Computed values

Crystal & Symmetry & Case & Method & Remark & E_surf [J/m^2] \\
\hline
Sr₂₁Bi₈Br₁₈ & Fm3̄m & (100) face & r²SCAN & - & 0.33 \\
YMgCu4 & P63mc & (0001) surface & r²SCAN & - & 1.45 \\
Sc₂NiCu & Amm2 & (111) face, nonmagnetic calculation & r²SCAN & - & 1.42 \\
AgAs₃ & I4̄2d & (103) face & r2SCAN+rVV10 & perhaps lowered by a distortion & 0.50 \\
CaNi₄Ga₂ & P4₂/mnm & (210) face, nonmagnetic calculation & r²SCAN & - & 1.44 \\
NaCaBi & P4/nmm & (210) face & r²SCAN & - & 0.49 \\
Cs₈CrO₅(N₃)₃F & P1 & (101̄) face, nonmagnetic calculation & r2SCAN+rVV10 & perhaps lowered by a distortion & 0.29 \\
MnFe₂ & I4/mmm & (110) face & r²SCAN & - & 2.08 \\